- trigonal IPTi (P3m1, #156), freestanding sheet, 4L: PBE+D3(BJ) (remark: doubtful) work function 3.67 eV
- 2H-TaS2 (P63/mmc), sheet, 1 layer: WC electronic DOS in a window of about ±0.2 eV centered on the Fermi energy 0.747 states/eV per atom